Computed values

According to DD-RSH-CAM, substitutional boron on the germanium site (site 2 of 3) in ordered Sn0.25Ge0.75Te (space group Pm) (1 out of 12) (remark: doubtful) has a theoretical HOMO-LUMO gap of 0.073 eV.
At the vdW-DF2 level, substitutional phosphorus on the selenium site (site 1 of 4) in ordered In0.75Ga0.25Se (space group P-6m2) (1 out of 24) shows a theoretical HOMO-LUMO gap of 0.000 eV.
According to PBEsol+D3(BJ), substitutional bismuth on the gallium site (site 1 of 2) in Ga1 Se1 (space group P-6m2) (dopant: Bi, 25%) has a theoretical HOMO-LUMO gap of 0.000 eV.
At the rVV10 level, substitutional bismuth on the platinum site in 1T-PtS2 (1 out of 9) (remark: doubtful: the moment doesn't fit the electron count, so bands are partly filled on this k-mesh) shows a theoretical HOMO-LUMO gap of 0.000 eV.
According to HISS, H4FeO2Br2 (space group C2/m) has a theoretical HOMO-LUMO gap of 4.828 eV and a largest local spin magnetic moment μ_spin of 3.578 μ_B.
According to r2SCAN, a neutral Zn interstitial in Zn4SeTe3 (space group P3m1) (32-atom cell) has a theoretical HOMO-LUMO gap of 0.000 eV.
According to vdW-DF-cx, S substituting for O (next to 1 V) in CaV2O5 (space group Pmmn) (1 in 20) (remark: not the ground state) has a theoretical HOMO-LUMO gap of 0.052 eV.
According to HSE06, substitutional arsenic on the tellurium site (site 2 of 3) in Si1 Sn1 Te3 (space group P-1) (1 out of 18) has a theoretical HOMO-LUMO gap of 0.000 eV.
According to LDA, In3Ga2P2As3 (space group Cm) has a theoretical HOMO-LUMO gap of 0.040 eV.
At the r2SCAN+D4 level, Ga3 In4 Sb7 (space group Imm2) shows a theoretical HOMO-LUMO gap of 0.043 eV.
According to r2SCAN, a neutral vacant aluminum site (site 4 of 6) in Al6 As1 N1 P4 (space group Pm) (48-atom simulation cell) (remark: doubtful: the moment doesn't fit the electron count, so bands are partly filled on this k-mesh) has a theoretical HOMO-LUMO gap of 0.000 eV and a theoretical largest gap near E_F of 0.204 eV.
According to r2SCAN+rVV10, Si substituting for S in orthorhombic GeS (space group Pnma) (12.5% Si) has a theoretical HOMO-LUMO gap of 0.000 eV.
According to LC-ωPBE, substitutional germanium on the oxygen site (site 1 of 4) in Ca1 Ga4 O7 (space group C2/c) (1 out of 14) has a theoretical HOMO-LUMO gap of 7.083 eV.
According to r2SCAN, C substituting for N (site 4 of 4) in Ta4Nb3N7 (space group P-6m2) (3.57% C) has a theoretical HOMO-LUMO gap of 0.000 eV.
At the PBEsol level, substitutional silicon on the gallium site in ordered In0.625Ga0.375As (space group R3) (1 out of 6) shows a theoretical HOMO-LUMO gap of 0.000 eV.
At the HSE06 level, substitutional bromine on the sulfur site in Cr1 S6 Sc3 (space group R-3) (dopant: Br, 4.17%) shows a theoretical HOMO-LUMO gap of 0.927 eV, a total spin magnetic moment of the cell of 13 μ_B and a largest local spin magnetic moment μ_spin of 3.523 μ_B.
At the HSE06 level, substitutional chromium on the vanadium site in Mg1 O10 P2 V2 (space group C2/m) (1 out of 6) shows a theoretical HOMO-LUMO gap of 2.532 eV, a total spin magnetic moment of the cell of 7 μ_B and a largest local spin magnetic moment μ_spin of 1.698 μ_B.
According to BEEF-vdW, Ba1 La1 Ni1 O6 Ru1 (space group I-4) has a theoretical HOMO-LUMO gap of 0.168 eV.
At the r2SCAN+D3(BJ) level, substitutional niobium on the hafnium site in ordered Hf0.5Ti0.5Se2 (space group P-3m1) (1 out of 6) shows a theoretical HOMO-LUMO gap of 0.000 eV.
According to r2SCAN+D3(BJ)-ATM, a neutral Sr vacancy in Sr2HgGe (space group Fm-3m) (32-atom cell) has a theoretical HOMO-LUMO gap of 0.000 eV.
According to PBEsol, substitutional germanium on the arsenic site in As1 In6 P4 Sb1 (space group P3m1) (1 out of 4) (remark: doubtful: the moment doesn't fit the electron count, so bands are partly filled on this k-mesh) has a theoretical HOMO-LUMO gap of 0.000 eV.
At the r2SCAN level, a neutral vacant sulfur site (site 5 of 10) in Nb3 S5 (space group P1) (32-atom simulation cell) shows a theoretical HOMO-LUMO gap of 0.063 eV.
According to PBEsol, As3 Ga5 In1 Sb3 (space group Pm) has a theoretical HOMO-LUMO gap of 0.000 eV.
According to rVV10, a neutral vacant hafnium site (site 1 of 4) in Hf4 S1 Se9 Zr1 (space group P3m1) (45-atom simulation cell) (remark: doubtful: the moment doesn't fit the electron count, so bands are partly filled on this k-mesh) has a theoretical HOMO-LUMO gap of 0.000 eV.